Within DFT (r2SCAN), the Al_Ru–P_Ru defect pair in Ru (space group P6_3/mmc) (96-site supercell) is found to have a Al-P distance (in the most stable configuration found) of 2.90 Å.